| formula | space group | functional | remark | formation energy [eV/atom] |
|---|---|---|---|---|
| Bi5AsSe3Te3 | P3m1 | SevenNet-0+D3(BJ) (machine-learned potential) | - | -0.22 |
| TbNi4Sb12 | Im-3 | PBE | - | -0.20 |
| Al3Ga3Cd2 | P-4m2 | PBEsol | - | 0.09 |
| VHf2AlO8 | I-4 | RPBE | doubtful: it includes the strain energy of another functional's geometry | -2.84 |